Computed values

| formula | system | theory | remark | result |
|---|---|---|---|---|
| MoO(OH)Cl(ad) → Mo(OH)Cl(ad) + O(ad) on β-Mo2N(001) (Mo/N-terminated) | - | rev-vdW-DF2 | this method missed its lab check | Ea from the adsorbed reactant 1.22 eV |
| a free-standing (100) film of 6 cation layers cut from polar orthorhombic (Pca21) Hf0.5Zr0.5O2 | polar axis c, Hf and Zr in alternate planes, with 1 H2O taken up on each face per 26 Å² cell | one-shot HSE06 on r2SCAN+rVV10 orbitals and geometries | not checked against measurements; sensitive to the arrangement of H | ionisation energy change ΔIE from the bare film (bulk band-edge reference, two-face average) -0.70 eV |
| amorphous InGaZnO4 | Ga atom (bonded to 4 O; 3.51 Å from the defect) at an O vacancy (charge 0; the missing O was bonded to 1 In, 1 Ga and 2 Zn; nearest metals Ga at 1.5 Å, Zn at 1.7 Å, In at 2.3 Å, Zn at 2.6 Å and Zn at 3.3 Å) | DFT (r2SCAN) | not checked against measurements; a learned potential made the glass; with the core hole its sign may differ | Ga 1s BE shift (initial state only) vs. mean Ga BE of the defect-free film -0.17 eV; defect-induced initial-state shift in the Ga 1s binding energy of the same atom 0.03 eV |
| amorphous SiO2 with 4.1 OH per nm² | tetrakis(dimethylamido)titanium adsorbed on a full inhibitor layer of acetic acid (bound by AcOH + OH* → C2H3O2* + H2O; 3.4 per nm²), 1.45 nm² cell, gas at 10 Pa | transition-state theory on rev-vdW-DF2//r2SCAN+rVV10 | not checked against measurements; one patch of a glass that a learned potential made; the slab has a lower form; with estimated vibrations | log10(θ) at adsorption-desorption equilibrium for the intact molecule, 250 °C, reactions ignored -9.8 |
| gaseous InCl(NMe2) | name: chloro(dimethylamido)indium | ωB97M-V//ωB97X-D3(BJ) | not checked against measurements | vertical ionization potential 8.38 eV; IE_ad (cation made up of loosely associated fragments) 5.32 eV; VEA 1.69 eV; adiabatic electron affinity 2.53 eV; VDE (anion) 3.11 eV |
| [NiF3(H2O)3]⁰(aq) | doublet state, octahedral geometry | B3LYP-D4/C-PCM with 12 explicit outer waters | - | mean distance from nickel to the coordinated fluorine atoms 1.824 angstrom; Ni–water bond distance (avg.) 2.061 angstrom; number of H-bonds donated by the solute to the outer waters 5; number of H-bonds accepted by the solute from the outer waters 3 |
| diamond cubic Si | titanium at an interstitial site (Ti_i), total spin moment of 3 μB in the +1 charge state and 2 μB in the 0 charge state | HISS | this level is far from its measurements; such barriers missed their lab check, and real ones can be far lower | electron capture barrier Eb (classical, CCD, initial charge state q = +1) 0.00 eV; nonradiative electron capture barrier in the Marcus approximation, charge state +1 before capture 0.00 eV |
| amorphous Si3N4 film surface with NH2 and NH site densities of 4.3 and 4.3 nm⁻², respectively | reaction N-H* + Hf(NMe2)4 → N-Hf(NMe2)3* + HNMe2 (Hf(NMe2)4 = tetrakis(dimethylamido)hafnium) at a full inhibitor layer of 2,2,6,6-tetramethyl-3,5-heptanedione (enol) (bound by Hthd + NH2* → C11H19O2* + NH3; 1.7 per nm²), A = 1.16 nm² per cell | ωB97M-V//r2SCAN+rVV10 | not checked against measurements; from a constrained structure, not a true saddle; its edge-sharing tetrahedra may be unusually reactive; one patch of a glass that a learned potential made; the slab has a lower form | apparent barrier (transition state vs. separated reactants) 5.19 eV; ETS − EIS, with the adsorbed state as initial state (IS) 5.98 eV; inhibitor-induced shift in transition-state energy (inhibited minus uninhibited surface, each at its best site) 6.17 eV |
| the gas-phase reaction cyclo[C(CH2CH3)CH2CH2CH2CH2CH] → cyclo[C(CH2)CH2CH2CH2CH2CH] + CH3 | - | CCSD(T)//PBE0-D3(BJ) | - | reaction enthalpy at 298 K 314.3 kJ/mol |
| first transition state in the aqueous cleavage of the Si-O bond of Si(OH)2F-OSi(OH)3 (a cluster model of SiO2) by OH⁻ with N(CH3)4⁺ | 3 further explicit waters, etchant at 1 mol/L, its parts already together, associative path; at this point: Si-O forms and H transfer | B3LYP-D4/C-PCM | - | Si–O(leaving group) distance 1.664 angstrom; magnitude of the imaginary wavenumber 654 cm⁻¹; Si-O distance (forming bond) 1.931 angstrom; attack angle relative to the bond to the leaving group 90 deg |
| CNC(CH2)NC* → CNCNC* + CH2* on Ni(111) | - | harmonic transition-state theory on RPBE//rev-vdW-DF2 | - | log10 kf(200 °C) in s⁻¹ -12.4; log10 kf(300 °C) in s⁻¹ -8.0; log10 kf(400 °C) in s⁻¹ -5.0; log10 kb (s⁻¹ per site, unit coverages) at 300 °C 9.2 |
| gas-phase dissociation GeCl3(SMe)⁺ → GeCl3 + SMe⁺ | - | ωB97M-V//ωB97X-D3(BJ) | not checked against measurements | dissociation energy D_0 2.83 eV |